Calculated properties

We ran r²SCAN on Hg3 Li1 (P6_3/mmc, no. 194) and found that its modulus of rigidity is 9 GPa and its elastic modulus (E) is 23 GPa.